With r2SCAN+U, we obtain for a (100)-oriented CuB2O4 surface [#82] a surface energy per unit area of 1.01 J m-2.
Measurements on KTaO3 (Pm-3m) find a density of 7.022 g/cm³ (cubic perovskite, calculated from crystal structure). Calculations on cubic perovskite KTaO3 with r2SCAN yield a theoretical density of 7.01 g/cc, a formation energy ΔE_cp relative to the most competing phases of -86 meV atom⁻¹ and an atomisation energy per atom of 6.39 eV atom⁻¹.